{"formula": "tetragonal Ni2TiMgSb2", "sg": "I-42d, #122", "xc": "r²SCAN", "conduction-band effective mass [mₑ]": 1.10}
{"formula": "monoclinic C10H8CdN6Se2", "sg": "P21/c, #14", "xc": "r2SCAN+rVV10", "conduction-band effective mass [mₑ]": 5.90}
{"formula": "monoclinic RhPTe", "sg": "P21/c, #14", "xc": "r²SCAN", "conduction-band effective mass [mₑ]": 0.62}
{"formula": "orthorhombic CuYBaTe2Se", "sg": "Cmcm, #63", "xc": "r2SCAN+rVV10", "conduction-band effective mass [mₑ]": 0.47}